First-principles data

1. F-bearing amorphous Al<sub>2</sub>O<sub>3</sub>, rearranged, one impact of a neutral 15 eV Ar atom, θ = 0° from the surface normal, impact parameter b = 1.32 Å (F, height 0.7 Å) and 1.45 Å (Al, depth 0.5 Å), T<sub>slab</sub> = 0 K, depth = 0 at the topmost host atom, negative above: r²SCAN molecular dynamics (remark: one trajectory, not a mean; a learned potential made the glass) projectile depth in the 47 fs snapshot -0.45 angstrom, projectile depth in the 59.9 fs snapshot -0.12 angstrom, projectile depth in the 100.2 fs snapshot -0.22 angstrom, projectile depth in the 136.2 fs snapshot -0.98 angstrom, projectile depth in the 154.2 fs snapshot -1.44 angstrom, projectile depth in the 190.2 fs snapshot -2.40 angstrom